Computed values

Within PBEsol, Ca3W2O7 [I4/mmm] is found to have a formation enthalpy of -2.5 eV per atom.

Within AM05, Ti3Cr5 [Im-3m] (remark: doubtful: it includes the strain energy of another functional's geometry) is found to have a formation enthalpy of 0.1 eV per atom.

LuAu3As2 [C2/m, #12] was studied in r²SCAN (remark: doubtful: it includes the strain energy of another functional's geometry), where its formation enthalpy equals -0.4 eV per atom.

V4FeAl2O [P-3m1, #164] was studied in r²SCAN, where its formation enthalpy equals -0.6 eV per atom.

CaSnAs2O8 [C2/m, #12] was studied in PBEsol, where its formation enthalpy equals -1.8 eV per atom.

Within WC, Nb4WCr3N4 [Amm2, #38] (remark: doubtful: it includes the strain energy of another functional's geometry) is found to have a formation enthalpy of -1.0 eV per atom.

La4AlSiNO8 [P21/c, #14] was studied in HSE06, where its formation enthalpy equals -3.2 eV per atom.

Hf3Zr3RhSb2 [P-62m, #189] was studied in LDA (remark: doubtful: it includes the strain energy of another functional's geometry), where its formation enthalpy equals -0.7 eV per atom.

YFeGa [P4/nmm, #129] was studied in LDA (remark: doubtful: it includes the strain energy of another functional's geometry), where its formation enthalpy equals -0.4 eV per atom.

Sr2Te3 [P-1, #2] was studied in AM05, where its formation enthalpy equals -1.3 eV per atom.

Sn2TiS2Se4 [P-3m1, #164] was studied in optPBE-vdW, where its formation enthalpy equals -0.7 eV per atom.

Fe2CoSn [F-43m] was studied in r²SCAN, where its formation enthalpy equals 0.1 eV per atom.

BiZnSbO [P4/nmm, #129] was studied in PBEsol, where its formation enthalpy equals -0.5 eV per atom.

Within PBEsol, ScInTe2 [P-3m1, #164] is found to have a formation enthalpy of -0.8 eV per atom.

VAlF5 [Immm, #71] was studied in LAK (remark: doubtful: it includes the strain energy of another functional's geometry), where its formation enthalpy equals -3.6 eV per atom.

Within HSE06+D3(BJ), ZrTaSn2Te8 [P2/m, #10] (remark: doubtful: it includes the strain energy of another functional's geometry) is found to have a formation enthalpy of -0.4 eV per atom.

Within vdW-DF2, La4PdCuZn2 [P-6m2, #187] is found to have a formation enthalpy of -0.4 eV per atom.

TaCoGa2 [Cmcm, #63] was studied in r²SCAN, where its formation enthalpy equals -0.2 eV per atom.

K3BrI2 [Imm2, #44] was studied in PET-OMat-S (machine-learned potential), where its formation enthalpy equals -1.6 eV per atom.

Within RPA@r2SCAN, ZrPdAuIn [F-43m, #216] is found to have a formation enthalpy of -0.6 eV per atom.

Within GAM, Y6Co4AgAu [I4/mmm, #139] (remark: doubtful) is found to have a formation enthalpy of -0.1 eV per atom.

Sc2Al3SiGe [P-1, #2] (P-1 ordered phase, 100% dissimilar pairs) was studied in SevenNet-l3i5 (machine-learned potential), where its formation enthalpy equals -0.5 eV per atom.

SrCa3MgIn3 [R-3m] (R-3m order with 25% unlike pairs) was studied in r²SCAN, where its formation enthalpy equals -0.5 eV per atom.

Within PBEsol, HgZnTe2 [P63mc, #186] is found to have a formation enthalpy of -0.2 eV per atom.